{"formula": "Hf2Se10Ti2V", "sg": "C2/m, no. 12", "case": "two-dimensional (2D) nanosheet, 2 layers", "xc": "r2SCAN+D3(BJ)", "cleavage energy Ecl [J m⁻²]": 0.40}
{"formula": "InSbSe3", "sg": "Cmc2_1, no. 36", "case": "two-dimensional (2D) nanosheet, 2 layers", "xc": "HSE06+D3", "cleavage energy Ecl [J m⁻²]": 0.22}
{"formula": "PtS2Se2Sn", "sg": "C2/m, no. 12", "case": "two-dimensional (2D) nanosheet, 2 layers", "xc": "HSE06+D3", "cleavage energy Ecl [J m⁻²]": 0.29}
{"formula": "Ga2SSe", "sg": "R3m, no. 160", "case": "two-dimensional (2D) nanosheet, 2 layers", "xc": "SevenNet-l3i5+D3(BJ) (machine-learned potential)", "cleavage energy Ecl [J m⁻²]": 0.31}
{"formula": "GeBiTe3", "sg": "P-31m", "case": "sheet, 4 layers", "xc": "rVV10", "cleavage energy Ecl [J m⁻²]": 0.38}
{"formula": "AtBrMg", "sg": "C2/m, no. 12", "case": "two-dimensional (2D) nanosheet, 1 layer", "xc": "r2SCAN+D3(BJ)", "cleavage energy Ecl [J m⁻²]": 0.20}
{"formula": "copper dibromide", "sg": "C2/m, no. 12", "case": "two-dimensional (2D) nanosheet, 3 layers", "xc": "LDA", "cleavage energy Ecl [J m⁻²]": 0.30}
{"formula": "SnTe2Zn", "sg": "P6_3mc, no. 186", "case": "two-dimensional (2D) nanosheet, 2 layers", "xc": "r2SCAN+D3(BJ)", "cleavage energy Ecl [J m⁻²]": 0.35}
{"formula": "Co3NiO8", "sg": "R-3m, no. 166", "case": "two-dimensional (2D) nanosheet, 1 layer", "xc": "r2SCAN+rVV10", "cleavage energy Ecl [J m⁻²]": 0.40}
{"formula": "S4SnZr", "sg": "Cm, no. 8", "case": "two-dimensional (2D) nanosheet, 4 layers", "xc": "rVV10", "cleavage energy Ecl [J m⁻²]": 0.37}
{"formula": "MgO4Sn3", "sg": "I4mm, no. 107", "case": "two-dimensional (2D) nanosheet, 2 layers", "xc": "rev-vdW-DF2", "cleavage energy Ecl [J m⁻²]": 0.80}
{"formula": "Ga2STe", "sg": "P6_3mc, no. 186", "case": "two-dimensional (2D) nanosheet, 2 layers", "xc": "PET-OMat-S+D3(BJ) (machine-learned potential)", "cleavage energy Ecl [J m⁻²]": 0.31}